DFT results

When the reaction O-Ga(NMe2)2* + NH3 → O-Ga(NH2)(NMe2)* + HNMe2 (co-reactant's ligand exchange; following O-H* + Ga(NMe2)3 → O-Ga(NMe2)2* + HNMe2; the grafted Ga is bonded to one O and one OH of the surface) on (101)-oriented alpha-cristobalite SiO2 with a silanol number of 4.9 OH/nm2 (all single silanols) (1.63 nm² cell) is calculated with r2SCAN+rVV10 (remark: the saddle covers only a later part of the step), the saddle-point distance R(Ga···N) of the bond formed in the reaction is 1.93 Å, the saddle-point distance R(H···O) of the bond formed in the reaction is 1.34 Å, the saddle-point distance R(H···N) of the bond formed in the reaction is 1.03 Å, the TS bond length of the scissile N-H bond is 1.18 Å, the TS bond length of the scissile O-H bond is 2.08 Å and the TS bond length of the scissile Ga-N bond is 2.03 Å.